Simulation summary

Calculations on monoclinic intermetallic In<sub>3</sub>SnBi<sub>4</sub> (No. 12) with r²SCAN+rVV10 yield a calculated E<sub>g</sub> of 0.00 eV.
With r2SCAN, we obtain for VNiGe (P63/mmc) a calculated E<sub>g</sub> of 0.00 eV.
With r²SCAN+rVV10, we obtain for triclinic C<sub>14</sub>H<sub>13</sub>N<sub>3</sub>O<sub>4</sub>S (No. 2) a calculated E<sub>g</sub> of 1.99 eV.
With r²SCAN+rVV10, we obtain for monoclinic rubidium sodium yttrium chloride RbNaYCl<sub>5</sub> (No. 15) a calculated E<sub>g</sub> of 5.33 eV.
Calculations on monoclinic thallium indium uranium sulfide Tl<sub>2</sub>InUS<sub>4</sub> (No. 10) with HSE06 yield a calculated E<sub>g</sub> of 0.00 eV.
Calculations on tetragonal CoIrLi<sub>2</sub>Si<sub>2</sub>Ti<sub>2</sub> (No. 115) with HSE06 yield a calculated E<sub>g</sub> of 1.75 eV.
Calculations on tetragonal CGd<sub>2</sub>Sc<sub>2</sub>Si<sub>2</sub> (No. 139) with r2SCAN yield a calculated E<sub>g</sub> of 0.00 eV.
Calculations on monoclinic lanthanum silver tin selenide LaAgSn<sub>2</sub>Se<sub>4</sub> (No. 10) with r²SCAN+rVV10 yield a calculated E<sub>g</sub> of 0.80 eV.
Calculations on orthorhombic cesium sodium mercury selenide CsNaHgSe<sub>2</sub> (No. 67) with HSE06 yield a calculated E<sub>g</sub> of 2.86 eV.
With HSE06, we obtain for NaHS3 (P21) a calculated E<sub>g</sub> of 2.75 eV.
With HSE06, we obtain for C16H23N3O5 (P1) a calculated E<sub>g</sub> of 3.65 eV.
With HSE06, we obtain for monoclinic yttrium platinum fluoride YPtF<sub>7</sub> (No. 14) a calculated E<sub>g</sub> of 4.65 eV.
With r2SCAN, we obtain for Cs2RaAm2O7 (I4/mmm) a calculated E<sub>g</sub> of 1.16 eV.
Calculations on tetragonal intermetallic VRuIr<sub>2</sub> (No. 123) with r2SCAN yield a calculated E<sub>g</sub> of 0.00 eV.
With HSE06, we obtain for triclinic C<sub>18</sub>H<sub>14</sub>N<sub>4</sub>O<sub>2</sub>S (No. 2) a calculated E<sub>g</sub> of 2.27 eV.
Calculations on monoclinic zirconium telluride Zr<sub>2</sub>Te (No. 12) with HSE06 yield a calculated E<sub>g</sub> of 0.00 eV.
Calculations on tetragonal silver palladium fluoride Ag<sub>2</sub>PdF<sub>6</sub> (No. 136) with HSE06 yield a calculated E<sub>g</sub> of 1.96 eV.
Calculations on Cs2BaNb2O7 (C2/m) with r2SCAN yield a calculated E<sub>g</sub> of 2.46 eV.
With HSE06, we obtain for rhombohedral potassium barium iridium oxide K<sub>3</sub>Ba<sub>3</sub>IrO<sub>8</sub> (No. 166) a calculated E<sub>g</sub> of 0.00 eV.
Calculations on orthorhombic niobium molybdenum sulfide NbMoS<sub>4</sub> (No. 35) with HSE06 yield a calculated E<sub>g</sub> of 0.53 eV.
With r2SCAN, we obtain for tetragonal strontium cobalt indium germanide SrCo<sub>4</sub>In<sub>2</sub>Ge<sub>4</sub> (No. 121) a calculated E<sub>g</sub> of 0.27 eV.
Calculations on monoclinic MnO<sub>6</sub>P<sub>2</sub> (No. 15) with HSE06 yield a calculated E<sub>g</sub> of 5.74 eV.
With HSE06, we obtain for triclinic C<sub>3</sub>H<sub>4</sub>N<sub>9</sub>O<sub>3</sub>Rb (No. 2) a calculated E<sub>g</sub> of 3.63 eV.
With HSE06, we obtain for monoclinic Li<sub>4</sub>N<sub>6</sub>Si<sub>2</sub>Sr<sub>3</sub> (No. 12) a calculated E<sub>g</sub> of 3.21 eV.